Calculated properties

According to HSE06 on r2SCAN geometries, an In atom (bonded to 6 O at 2.09 to 2.27 Å) in amorphous oxide of In and Ga in the atomic ratio 2:1 (defect-free, quenched sample 5) (remark: such values missed their lab check, which had only other elements; a learned potential made the glass) has a quadrupole coupling C_Q of ¹¹⁵In of -88 MHz. At the DFT-r2SCAN level, an In atom (bonded to 6 O at 2.13 to 2.28 Å) (the higher in coupling of 2 such) in amorphous oxide of In and Zn in the atomic ratio 5:1 (defect-free, quenched sample 5) (remark: such values missed their lab check, which had only other elements; a learned potential made the glass) shows a quadrupole coupling C_Q of ¹¹⁵In of 207 MHz and a field-gradient asymmetry η of 0.57. According to HSE06 on r2SCAN geometries, an In atom (bonded to 5 O; to 6 O without the defect; 2.99 Å from the defect) at an O vacancy (charge +2; the missing O was bonded to 2 In and 1 Zn; nearest metals In at 2.1 Å, Zn at 2.4 Å, In at 3.0 Å, Zn at 3.0 Å and In at 3.2 Å) in amorphous In-Zn oxide (In:Zn = 2:1) (remark: such values missed their lab check, which had only other elements; a learned potential made the glass; includes a lasting rearrangement of the glass) has a quadrupole coupling C_Q of ¹¹⁵In of -178 MHz.